formula; system; theory; remark; oxygen-17 quadrupolar coupling C_Q [MHz]; asymmetry parameter η of the electric field gradient tensor
amorphous InGaZnO_x (In/Ga/Zn molar ratio 4/1/1); "O atom (bonded to 2 In and 1 Ga; 3.20 Å from the defect) at interstitial H (charge -1; as a hydroxyl; nearest metals Ga at 2.4 Å, In at 2.7 Å, In at 2.7 Å, In at 2.9 Å and In at 3.1 Å)"; r²SCAN; "such values missed their lab check; a learned potential made the glass; metals trap two of the electrons, and in HSE06 such forms are almost never as stable as charge +1; includes a lasting rearrangement of the glass"; 5.35; 0.47
amorphous Ga-Zn oxide (Ga:Zn = 1:1); "O atom (bonded to 3 Zn; 3.30 Å from the defect) at an O vacancy holding two H (charge +2; as one H on metal and a hydroxyl; the missing O was bonded to 1 Ga and 2 Zn; nearest metals Ga at 1.7 Å, Zn at 2.1 Å, Zn at 2.1 Å, Zn at 2.9 Å and Zn at 3.8 Å)"; r²SCAN; "such values missed their lab check; a learned potential made the glass"; 5.64; 0.52